First-principles data

When Rb₂PrPuO₆ (Fm3̄m) is calculated with r2SCAN shifted to the HSE06 gap, the photon energy hν at the 10 per micron onset of direct absorption is 3.31 eV, the direct-transition absorption coefficient α(589 nm) is 0.00 per μm and the η_max of an ideal 0.5 μm thick solar cell (direct transitions only) is 2.4 %. We ran r2SCAN shifted to the HSE06 gap on Rb₂AgInF₆ (Fm3̄m) and found that its photon energy hν at the 10 per micron onset of direct absorption is 6.80 eV, its direct-transition absorption coefficient α(589 nm) is 0.00 per μm and its η_max of an ideal 0.5 μm thick solar cell (direct transitions only) is 0.0 %. When K₂CoF₆ (Fm3̄m) is calculated with r2SCAN+U shifted to the HSE06 gap, the photon energy hν at the 10 per micron onset of direct absorption is 4.91 eV, the direct-transition absorption coefficient α(589 nm) is 0.00 per μm and the η_max of an ideal 0.5 μm thick solar cell (direct transitions only) is 0.1 %. When double perovskite barium yttrium tantalate (Fm3̄m) is calculated with r2SCAN shifted to the HSE06 gap, the photon energy hν at the 10 per micron onset of direct absorption is 5.55 eV, the direct-transition absorption coefficient α(589 nm) is 0.00 per μm and the η_max of an ideal 0.5 μm thick solar cell (direct transitions only) is 0.0 %. We ran r2SCAN+rVV10 shifted to the HSE06 gap on elpasolite Cs₂NaAmCl₆ and found that its photon energy hν at the 10 per micron onset of direct absorption is 6.74 eV, its direct-transition absorption coefficient α(589 nm) is 0.00 per μm and its η_max of an ideal 0.5 μm thick solar cell (direct transitions only) is 1.4 %. When LiSr₂(CN₂)I₃ (Fd3̄m) is calculated with r2SCAN shifted to the HSE06 gap + spin-orbit coupling, the photon energy hν at the 10 per micron onset of direct absorption is 5.63 eV, the direct-transition absorption coefficient α(589 nm) is 0.00 per μm and the η_max of an ideal 0.5 μm thick solar cell (direct transitions only) is 0.0 %. When antifluorite lithium telluride is calculated with r2SCAN shifted to the HSE06 gap, the photon energy hν at the 10 per micron onset of direct absorption is 4.55 eV, the direct-transition absorption coefficient α(589 nm) is 0.00 per μm and the η_max of an ideal 0.5 μm thick solar cell (direct transitions only) is 0.0 %. We ran r2SCAN+U shifted to the HSE06 gap on Cs₂GeVF₆ (Fm3̄m) and found that its photon energy hν at the 10 per micron onset of direct absorption is 6.33 eV, its direct-transition absorption coefficient α(589 nm) is 0.00 per μm and its η_max of an ideal 0.5 μm thick solar cell (direct transitions only) is 1.2 %. We ran r2SCAN+U shifted to the HSE06 gap on Rb4Mg3MnF12 (Im-3m) and found that its photon energy hν at the 10 per micron onset of direct absorption is 9.49 eV, its direct-transition absorption coefficient α(589 nm) is 0.00 per μm and its η_max of an ideal 0.5 μm thick solar cell (direct transitions only) is 0.0 %. When Au₂F₅ (C2/c) is calculated with r2SCAN shifted to the HSE06 gap, the photon energy hν at the 10 per micron onset of direct absorption is 0.96 eV and the η_max of an ideal 0.5 μm thick solar cell (direct transitions only) is 24.4 %. We ran r2SCAN shifted to the HSE06 gap on potassium calcium fluoride fluoroperovskite (Pm3̄m) and found that its photon energy hν at the 10 per micron onset of direct absorption is 9.40 eV, its direct-transition absorption coefficient α(589 nm) is 0.00 per μm and its η_max of an ideal 0.5 μm thick solar cell (direct transitions only) is 0.0 %. When Ag₅Fe₂F₁₂ (C2/m) is calculated with r2SCAN+U shifted to the HSE06 gap, the photon energy hν at the 10 per micron onset of direct absorption is 1.99 eV and the η_max of an ideal 0.5 μm thick solar cell (direct transitions only) is 22.1 %.